Computed values

* pristine am-InGaZnO4 surface, surface O atom (bonded to Ga, and to C of the adsorbate; 0.4 Å above the adsorbate-free surface's top heavy atom) beside intact adsorbed W(CO)6, surface coverage 0.86 nm⁻²: r2SCAN ΔSCF on r2SCAN+rVV10 geometries (remark: its lab check passed, but had no case like this; one small patch, and a learned potential made the glass; a bond of the surface opens) core-level O 1s binding energy (from the vacuum level of the adsorbate-free surface, calibrated to one measured line) 537.78 eV, core-level O 1s binding-energy shift (relative to the substrate's own line) 1.74 eV, initial-state part of the O 1s shift (relative to the substrate's own line) 1.05 eV, final-state (screening) part of the O 1s shift (relative to the substrate's own line) 0.69 eV
* zinc-blende InP (F-43m), H on P's site, charge +2, H relaxed off the site, no free-carrier scattering, 1e20 defects/cm³: r2SCAN + T-matrix and Boltzmann transport (remark: this method missed its lab check on dopants that give free carriers; the defect's scattering is probably a little low) lattice thermal conductivity at 300 K (free paths limited by boundaries to 20 nm) 3.22 W/(m K), lattice thermal conductivity at 300 K (free paths limited by boundaries to 100 nm) 5.59 W/(m K), lattice thermal conductivity at 300 K (free paths limited by boundaries to 1000 nm) 8.58 W/(m K)
* aluminum arsenide (F-43m), under [100] uniaxial tensile stress: DFT-PBEsol (remark: not checked against measurements) engineering tensile strain at the peak stress 30 %
* Li2MgIn (Fm-3m): DFT-r2SCAN (remark: not checked against measurements) Fermi surface area summed over both spins 26.3 Å⁻², mean Fermi velocity 10.8 ×10⁵ m/s, density of states at the Fermi level 0.287 states/(eV atom)
* adsorbed AlH2(Me-amd) on rhodium (111), Me-amd: N,N'-dimethylacetamidinate: RPBE//rev-vdW-DF2 (remark: the same calculation in rev-vdW-DF2 missed its lab check; a bond is so stretched that an adsorbate may be little more than its pieces; some starts fell apart, so it may be short-lived) adsorption energy (negative if bound) -2.62 eV, formation energy (against Al(s), CH4(g), NH3(g) and H2(g)) 2.36 eV
* wurtzite CoO(0001) with 5.7 bridging OH per nm² (a model of cobalt's native oxide), reaction O-H* + HfCl4 → O-HfCl3* + HCl, 1.40 nm² cell, gas at 10 Pa: transition-state theory on rev-vdW-DF2//r2SCAN+rVV10 (remark: this method missed its lab check on sticking probabilities; includes a rearrangement of the surface; other bonds change too; the products lie above the transition state; the saddle covers only an earlier part of the step; the saddle covers only part of the step; this method nearly closes the oxide's gap; with estimated vibrations) Arrhenius activation energy of the reaction from the adsorbed state (250 °C) 0.61 eV, log10 of the rate constant of the reaction from the adsorbed state in s⁻¹ (250 °C) 6.5
* the 180° domain wall on (100) in polar orthorhombic (Pca21) HfO2, with the tetragonal pattern kept and the polar layers in register, strained across the polar axis by 0% along a and +3% along b: HSE06 on r2SCAN+rVV10 geometries (remark: not checked against measurements) calculated band gap (of a single domain, on the supercell's k-mesh) 6.0 eV, calculated band gap (with the walls, on the supercell's k-mesh) 5.9 eV, valence band edge relative to a single domain's 0.04 eV, conduction band edge relative to a single domain's -0.12 eV
* C2H4 on CH3C-precovered Ir(111) (3.9 CH3C/nm²), simulation cell of 1.03 nm² in the surface plane: optB88-vdW//rev-vdW-DF2 (remark: the same calculation in rev-vdW-DF2 missed its lab check on clean surfaces) adsorption energy (negative if bound) -1.12 eV, change in adsorption energy from the clean surface (positive if weaker) 0.23 eV
* originally bare (10-10) face of wurtzite-type ZnO after uptake of 3.0 HBr molecules per square nanometer, lateral cell area of 1.34 nm²: r2SCAN+rVV10 (remark: from a provisional projection) mean ICOHP of the intact back bonds to O before the modification (surface Zn bonded to 1 Br of the added atoms) -2.41 eV, mean ICOHP of the intact back bonds to O after the modification (surface Zn bonded to 1 Br of the added atoms) -1.96 eV
* amorphous indium gallium zinc oxide with an atomic ratio of In:Ga:Zn = 2:1:3, O atom (bonded to 1 In and 3 Zn at 1.96 to 2.17 Å), quenched sample no. 2, free of defects: HSE06 on r2SCAN geometries (remark: such values missed their lab check; a learned potential made the glass) quadrupole coupling C_Q of ¹⁷O -1.61 MHz
* unmodified copper (111), ordered monolayer of the carboxylic acid C12H25NO2 (R-COOH → RCOO* + ½ H2, R = 11-aminoundecyl), grafting density 3.64 molecules/nm², 1 per simulation cell: rev-vdW-DF2 (remark: this kind of calculation missed its lab check; such tilts were far too large) tilt of the tails from the surface normal 48 degrees
* gas-phase dissociation WCpH2 → WCpH + H: ωB97M-V//ωB97X-D3(BJ) (remark: not checked against measurements; a ground state's spin is unsure) bond dissociation energy at 0 K 3.11 eV
* excess Ir atom in non-crystalline SiO2, q = +1 e, Fermi level in mid-gap, arithmetic mean over the global-minimum sites of the cells: DD-PBE0 on r2SCAN geometries (remark: not checked against measurements; a learned potential made the glass) solution energy (against a free Ir atom) -1.45 eV
* zinc-blende SiGe, silicon-site antimony neighboring a germanium vacancy, atomically ordered alloy, net magnetization 1 μB/cell (q = 0), 0 μB/cell (q = -1): HISS (remark: the same atoms are lower as another defect; may be a broken-symmetry spin state; it has rearranged away from the named sites; this method missed its lab check) transition level above valence band (0/-1) 1.12 eV, transition level below conduction band (0/-1) 0.24 eV
* diamond cubic silicon (Fd-3m), substitutional antimony impurity neighboring the nitrogen interstitial, charge +1, spin 1/2, about Cs symmetry, nucleus: N with 3 Si at 1.73 to 1.77 Å, part of the defect, 1.73 Å from the atom with the most spin: PBEsol on HSE06 geometries (remark: sensitive to the k-mesh) quadrupole coupling eQVzz/h of ¹⁴N -2.27 MHz, net spin on the atom (in its Voronoi cell) 0.013 electrons
* OH-terminated amorphous Al2O3 (7.2 OH nm⁻²), reaction [C2H5O]* + MoO2Cl2 → Cl* + [C2H5O]MoO2Cl at a full inhibitor layer of ethanol (bound by EtOH + OH* → C2H5O* + H2O; 5.4 per nm²), less one molecule per cell,, lateral cell area: 1.11 nm²: rev-vdW-DF2//r2SCAN+rVV10 (remark: not checked against measurements; one patch of a glass that a learned potential made; the slab has a lower form) transition-state energy (relative to the separated reactants) -0.43 eV, activation barrier (from the adsorbed state) 0.39 eV, reaction energy (from the separated reactants to the adsorbed products) -0.75 eV, reaction energy (from the separated reactants to the separated products) -0.35 eV
* H2O adsorbed on GaN(0001), with OH on three in four of the top Ga atoms and H2O on the rest, adsorbed without dissociation, 0.95/nm²: RPBE-D3//r2SCAN+rVV10 (remark: not checked against measurements; the slab has an unscreened polarization field; the surface is metastable, as it has a lower form; a bond of the surface opens) adsorption energy (negative if bound) -0.65 eV
* aqueous cleavage of the Si-B bond of SiH2(OH)-BH3⁻ (a cluster model of boron-doped silicon) by water, direct mechanism in pure water, no adduct, 3 extra explicit H2O: ωB97M-V/C-PCM//B3LYP-D4 (remark: this method missed its lab check; the change with temperature is unreliable) log10 of the Eyring rate per bond in s⁻¹ (80 °C, in pure water) -9.7, log10 of the Eyring rate per bond in s⁻¹ (160 °C, in pure water) -7.0
* gas-phase oxidative addition of SiH2Cl2 to Rh(acac) to give Rh(SiH2Cl)(acac)Cl, acac: acetylacetonate: transition-state theory with Eckart tunneling on r2SCAN-D4//ωB97X-D3(BJ) (remark: the same calculation in ωB97M-V missed its lab check on rates; in ωB97M-V at 300 °C it's limited by collisions, so only an upper bound; a ground state's spin is unsure; needs a change of spin, so may be far slower; overstated, as the saddle lies below the reactants; may be far slower at low pressure) log10 of the rate constant in cm³ molecule⁻¹ s⁻¹ (100 °C, singlet path, high-pressure limit) -9.6, log10 of the rate constant in cm³ molecule⁻¹ s⁻¹ (200 °C, singlet path, high-pressure limit) -9.5, log10 of the rate constant in cm³ molecule⁻¹ s⁻¹ (300 °C, singlet path, high-pressure limit) -9.5, log10 of the rate constant in cm³ molecule⁻¹ s⁻¹ (400 °C, singlet path, high-pressure limit) -9.4
* gas-phase dissociation Ru(PhEt)(chd)⁻ → Ru(PhEt)⁻ + chd, PhEt: ethylbenzene, chd: 1,3-cyclohexadiene: ωB97M-V//ωB97X-D3(BJ) (remark: not checked against measurements; the ion is at best metastable) dissociation energy at 0 K 2.57 eV
* β-Si3N4(0001) with 6.0 × 10¹⁴ F/cm² and 6.0 × 10¹⁴ NH/cm², etch step (*N)2SiF2 + HF(g) → (*N)SiF3 + *NH (HF breaking the Si-N back bond; once the site has reacted with 1 HF; the site also has a dative bond to *NH2), periodic slab with a lateral area of 1.50 nm²: transition-state theory on HSE06-D3(BJ)//r2SCAN+rVV10 with a ωB97M-V cluster correction (remark: r2SCAN+rVV10 missed its lab check on barriers) log10 of the rate of crossing the barrier in s⁻¹ (from the gas at 1 Torr, per free site, 25 °C) -9.7, log10 of the rate of crossing the barrier in s⁻¹ (from the gas at 1 Torr, per free site, 250 °C) -4.6, log10 of the rate of crossing the barrier in s⁻¹ (from the gas at 1 Torr, per free site, 600 °C) -1.8
* bare TiN(100), inhibitor layer of (diethylamino)trimethylsilane (bound by SiMe3(NEt2) → SiC7H18N* + ½ H2), 1.78 nm² cell: RPBE//r2SCAN+rVV10 (remark: r2SCAN+rVV10 missed its lab check on layers' densities and losses; this layer may not form) reaction energy per added molecule (from 0 to 0.6 per nm²) 1.36 eV, reaction energy per added molecule (from 0.6 to 1.1 per nm²) 1.81 eV, reaction energy per added molecule (from 1.1 to 1.7 per nm²) 1.76 eV, reaction energy per added molecule (from 1.7 to 2.2 per nm²) 2.08 eV
* Sn-substituted InP (F-43m, 3.12% Sn occupancy on the In site, 6.1×10²⁰ cm⁻³), periodic supercell, dopant charge state q = 0, undoped r2SCAN+rVV10 cell parameters, site point group -43m: DFT-r2SCAN (remark: not checked against measurements) mean nearest-neighbor distance of Sn 2.575 Å, displacement of Sn from the lattice site 0.00 Å, mean nearest-neighbor distance of the replaced atom in the undoped host 2.549 Å
* O interstitial in amorphous In-Zn-O (In:Zn = 1:3), at a site where it rests at charge 0 as a peroxide ion, with O bonded to Zn at 1.94 Å, In at 2.17 Å, and O bonded to Zn at 1.98 Å, In at 2.24 Å, In at 2.63 Å: DFT-r2SCAN (remark: a learned potential made the glass; not checked against measurements, and a related check on crystals missed; a single hole may be bound too weakly; one site in one model) transition level below conduction band (0/-1) 0.22 eV, transition level above valence band (0/-1) 0.79 eV
* gas-phase dissociative ionization e⁻ + SiF3(NEtMe) → SiF3 + NEtMe⁺ (rearranged) + 2 e⁻: B2GP-PLYP-D3(BJ)//ωB97X-D3(BJ) (remark: not checked against measurements) thermochemical threshold energy at 0 K 9.66 eV
* ferroelectric Pca2_1 ZrO2(001) film sandwiched between Ti(0001) electrodes under short-circuit conditions, thickness 8 cation layers, hcp-Ti strained to the film's in-plane lattice, single domain, abrupt interfaces, cubic fluorite as the polarization reference: r2SCAN+rVV10 (remark: not checked against measurements) lower principal strain of the electrode to fit the film (positive if tensile) 3.7 %, higher principal strain of the electrode to fit the film (positive if tensile) 3.9 %
* gas-phase dissociative electron attachment e⁻ + GeMeCl2 → GeCl2 + CH3⁻: r2SCAN-D4//ωB97X-D3(BJ) (remark: not checked against measurements) thermochemical threshold energy at 0 K 1.37 eV
* C dangling bond (backed by three Si, a C adatom on the hollow site) near the interface of SiO2 on the polar faces of 4H-SiC (model 4), 0.5 Å into the amorphous SiO2 from interface 1, the Si face, (0001), of 4H-SiC against SiO2, total charge 0, reaction: C• + H2 → C-H + H: HISS (remark: one path at one site in one model; the released atom ends up bonded, not free; the same calculation in HSE06 missed its lab check) energy of the initial state relative to the neutral dangling bond alone and H2 in the gas 0.08 eV, energy of the transition state relative to the neutral dangling bond alone and H2 in the gas 0.59 eV, energy of the final state relative to the neutral dangling bond alone and H2 in the gas -2.46 eV, reaction energy from separated reactants to separated products -0.16 eV
* the reaction CH2CHO* + O* → CHCHO* + OH* on W(110): RPBE//rev-vdW-DF2 activation barrier from the separately adsorbed reactants 1.42 eV
* adsorbed layer of P atoms on Al/Co-terminated CoAl(110), simulation cell of 0.91 nm² in the surface plane: rev-vdW-DF2 work function (6.6 per nm²) 5.51 eV, mean Bader charge per adsorbate (6.6 per nm²) -0.56 e, work function (8.8 per nm²) 5.62 eV, mean Bader charge per adsorbate (8.8 per nm²) -0.56 e, work function (11.0 per nm²) 5.17 eV, mean Bader charge per adsorbate (11.0 per nm²) -0.39 e
* gas-phase reaction Ti(NH3)⁺ → Ti + NH3⁺: ωB97M-V//ωB97X-D3(BJ) (remark: not checked against measurements; a ground state's spin is unsure) dissociation energy at 0 K 5.47 eV
* OH-terminated amorphous SiO2 (4.1 OH nm⁻²), reaction O-H* + Zr(NMe2)4 → O-Zr(NMe2)3* + HNMe2 (Zr(NMe2)4 = tetrakis(dimethylamido)zirconium) at a full inhibitor layer of (dimethylamino)trimethylsilane (bound by SiMe3(NMe2) + H* → SiC3H9* + C2H7N; 2.8 per nm²), less one molecule per cell,, 1.45 nm² supercell, gas pressure 10 Pa: transition-state theory on HSE06-D3(BJ)//r2SCAN+rVV10 (remark: not checked against measurements; from a constrained structure, not a true saddle; one patch of a glass that a learned potential made; the slab has a lower form; with estimated vibrations) log10 of the net rate per site in s⁻¹, ignoring competing reactions (150 °C) -0.3, log10 of the net rate per site in s⁻¹, ignoring competing reactions (250 °C) -1.3, log10 of the net rate per site in s⁻¹, ignoring competing reactions (350 °C) -1.9